Computed values

| formula | system | functional | remark | quadrupole coupling C_Q of ¹⁷O [MHz] | field-gradient asymmetry η |
|---|---|---|---|---|---|
| underdense amorphous InGaZnO4 of density 5.24 g/cm³ | O atom (neighbours Ga at 1.82 Å (which has 4 O), Zn at 1.92 Å (4 O), Zn at 1.98 Å (3 O); 2.96 Å from the defect) at interstitial H (charge -1; as H on metal; nearest metals Zn at 1.6 Å, Zn at 1.7 Å, Ga at 2.7 Å, Zn at 3.1 Å and In at 3.1 Å) | LAK on r2SCAN geometries | such values missed their lab check; a learned potential made the glass; usually not the lowest form at this charge | 3.51 | 0.68 |